Q: What does DFT-LDA give for InB2Sb3 (#187) (remark: doubtful: it includes the strain energy of another functional's geometry)?
A: The energy of formation is 0.6 eV/atom.

Task: estimate the MACE-MPA-0 (machine-learned potential) result for WPtSi (#62) (remark: doubtful: it relaxed to a cell whose proportions differ from the given one's by over 8%).
Answer: energy of formation -0.3 eV/atom

Q: What does GGA-PBEsol give for CoCuAl2 (#123)?
A: The energy of formation is -0.4 eV/atom.

Task: estimate the PBE+D3 result for In4Ga3P7 (R3m) (remark: doubtful: it includes the strain energy of another functional's geometry).
Answer: energy of formation -0.3 eV/atom

Q: What does GGA-PBEsol give for NiCu2Al3 (#123)?
A: The energy of formation is -0.4 eV/atom.

Q: What does GGA-PBEsol give for LuGaAl2O6 (R3)?
A: The energy of formation is -2.9 eV/atom.

Task: estimate the optB88-vdW result for YScIn2N4 (#25).
Answer: energy of formation -1.1 eV/atom

Task: estimate the GGA-PBE result for Pt3NiGe2Si2 (#6) (remark: doubtful: it includes the strain energy of another functional's geometry).
Answer: energy of formation -0.5 eV/atom